Computed values

crystal & symmetry & case & functional & remark & result \\
\hline
cubic BAs & F-43m & As on B's site, net spin 1 μB at charge +1 and 0 μB at charge 0 & HISS & such values missed their lab check & 0 K emission peak width (FWHM) for capture of a CBM electron by the +1 charge state 0.10 eV; free-to-bound emission linewidth at 0 K (hole capture in charge state 0) 0.11 eV \\
gaseous Ti(C16H29Si)(C7H7) (C16H29Si has SMILES Cc1c(C(C)C)c(C(C)C)c(C)[c-]1[Si](C)(C)C, C7H7 has SMILES C1=CC=C[CH-]C=C1) & - & from the crystal with space group Cmce, 4 formula units per primitive cell, hypothetical packing copied from the Zr analogue & r2SCAN on geometries relaxed in each spin & - & ΔE(S = 0 → S = 1) 98 kJ mol⁻¹ \\
AlH(CH₃)₂* → Al(CH₃)₂* + H* on Al/Rh-terminated RhAl(110) with 7.9 preadsorbed CH₃ per nm² & - & in-plane cell area 1.01 nm² & harmonic transition-state theory on optB88-vdW//rev-vdW-DF2 & the same calculation in rev-vdW-DF2 missed its lab check on clean surfaces' barriers; the surface itself rearranges; the layer rearranges into a higher form than its reference, and a lower one may exist & lg(k_fwd/s⁻¹) at 200 °C 7.6; lg(k_fwd/s⁻¹) at 300 °C 8.1; lg(k_fwd/s⁻¹) at 400 °C 8.5; common logarithm of the rate constant of the back reaction in s⁻¹ per site, at 300 °C and unit coverages 9.7 \\
OH-terminated α-cristobalite SiO₂(101) bearing 4.9 single Si–OH groups per square nanometer & - & surface O atom (bonded to Si, and to Hf of the adsorbate; 0.3 Å below the adsorbate-free surface's top heavy atom) beside the adsorbed product of the step O-HfCl3* + H → O-HfCl2* + HCl (earlier: HfCl4 binds at O-H and loses Cl as HCl), at a coverage of 0.61/nm² & r2SCAN ΔSCF on r2SCAN+rVV10 geometries & its lab check passed, but had no case like this; the product may have lower forms & binding energy E_b of the oxygen 1s level with respect to the vacuum level of the surface without adsorbates (calibrated to one measured line) 536.92 eV; O 1s core-level shift with respect to the substrate line -1.05 eV; initial-state contribution to the O 1s core-level shift relative to the substrate peak -0.45 eV; final-state (screening) contribution to the O 1s binding energy shift from the substrate line -0.60 eV \\
gaseous FNO & - & name: nitrosyl fluoride & binary-encounter-Bethe (BEB) theory on G0W0 levels//ωB97X-D3(BJ) & not checked against measurements & electron energy at the ionization cross section maximum 110 eV \\
cubic carbon & Fd3̄m & vacancy-mediated nitrogen diffusion on the carbon sublattice, path: the lowest for long-range travel, charge -1 & HSE06 & a change of spin could lower the barrier & barrier height for migration 6.77 eV \\
single silver adatom at the B-type step edge, with its triangular microfacet, on gold (111) & - & - & r2SCAN+rVV10 & - & first-neighbour Au distance at the step foot 2.69 Å; Bader atomic charge at the step foot 0.27 e; absolute Hirshfeld spin magnetic moment at the base of the step 0.00 Bohr magnetons \\
amorphous gallium zinc oxide with an atomic Ga:Zn ratio of 5:1 & - & Ga atom (bonded to 4 O; 3.37 Å from the defect) at interstitial H (charge -1; as H on metal; nearest metals Ga at 1.5 Å, Ga at 2.5 Å, Ga at 2.8 Å, Ga at 2.9 Å and Ga at 2.9 Å) & r²SCAN & such values missed their lab check; a learned potential made the glass; usually not the lowest form at this charge; includes a lasting rearrangement of the glass & C_Q(⁷¹Ga) 19.9 MHz; quadrupole asymmetry parameter η 0.83 \\